When a (11-20)-cut slab of Al₂InNAs₂ (≈8-Å-thick layer with the outermost As substituted by P, indices in the ordered crystal's lattice basis) is calculated with TASK, the ionization potential is 5.62 eV.

When the (001) surface of CsTiTe2 (C2/c) (5.9 Å film) is calculated with HSE, the ionization potential is 5.47 eV.